Simulation summary

r²SCAN gives ordered Ga₀.₅Al₁.₅O₃ (space group R3̄, No. 148) a band edge's slope at 300 K (conduction edge at a fixed lattice) of -0.25 meV/K, a band edge's zero point shift (conduction edge at a fixed lattice) of -263 meV and a band edge's shift at 300 K (conduction edge at a fixed lattice) of -297 meV.